Crystal & Symmetry & Functional & Yttrium 4d occupation number per atom & Occupied Y 4d band center relative to the Fermi level [eV] & Iron 3d occupation number per atom & Occupied Fe 3d band center relative to the Fermi level [eV] & Gallium 4s occupation number per atom & Occupied Ga 4s band center relative to the Fermi level [eV] \\
\hline
FeGaY$_4$ & P-1 & r2SCAN & 2.0 & -1.40 & 6.8 & -2.35 & 1.3 & -6.15 \\